Simulation summary

Cs4SrSn3Se9 (R3, #146) | r2SCAN+rVV10 | C15 -1.3 GPa
ponomarevite (K4Cu4OCl10) | r2SCAN shifted to the HSE06 gap | index of refraction at 589 nm for light polarized 29° from the c-axis 1.78 | index of refraction for b-polarized light (589 nm) 1.79 | real part of the refractive index at 589 nm with the electric field 15° off the a axis 1.81
RbAgZrSe2S (P21/m) | r2SCAN+rVV10 | energy above the ground-state hull 0.0 meV atom⁻¹ | atomisation energy per atom 4.41 eV/atom | density 5.13 g/cm³
K2NaPdF6 (I4/mmm, #139) | r²SCAN | magnetization M 0.0 μB per atom
InAl2SnSe6 (C2/c, #15) | r2SCAN+rVV10 | shortest Al–Se bond length 2.37 Å | shortest In–Se bond length 2.70 Å | shortest Sn–Se bond length 2.75 Å
Bi2MoO6 (I-42m, #121) | r2SCAN shifted to the HSE06 gap+SOC | no(589 nm) 2.55 | n (E ∥ c, λ = 589 nm) 2.47
Cr5FeIr6 (Immm, #71) | r²SCAN | resistivity × MFP, worst axis 15.1 ×10⁻¹⁶ Ω m²
AgCo(SeO4)2 (C2/m) | r2SCAN+U | energy separation to the next valence band of the same spin 0.03 eV
SrGa2P2 (P2_1/c, #14) | r²SCAN | shortest Ga–P bond length 2.40 Å | shortest Sr–P bond length 3.06 Å
K4Ce3PmS8 (R-3m, #166) | HSE (remark: 4f levels left out) | computed electronic band gap 2.9 eV
NaHg2AcF8 (P2/m, #10) | r²SCAN | energy above the ground-state hull 66 meV atom⁻¹ | atomisation energy per atom 3.81 eV/atom | density 7.15 g/cm³ | energy of formation including the spin-orbit interaction -2.747 eV/atom
LaAcIn2Se4 (P2/m, #10) | r2SCAN+rVV10 | shortest La–Se bond length 3.02 Å | shortest Ac–Se bond length 3.10 Å | shortest In–Se bond length 3.29 Å